Calculated properties

We ran RPBE//r2SCAN+rVV10 on the etch step (*O)Si(CH3)3 + HF(g) + MeOH(g) → (*O)SiF(CH3)2 + CH3OH(g) + CH4(g) (HF replacing CH3, with MeOH as the proton's relay) on (101) surface of α-cristobalite SiO2 bearing 2.4 trimethylsiloxy and 2.4 OH groups per nm² (lateral cell area of 1.63 nm²) (remark: not checked against measurements) and found that its co-adsorption energy of both molecules before reaction (negative if bound) is -0.30 eV, its reaction energy (from the separated reactants to the separated products) is -1.96 eV, its reaction energy (from the separated reactants to the separated products, at the best site found) is -2.23 eV and its reaction energy (from the separated reactants to the adsorbed products, before desorption) is -1.71 eV.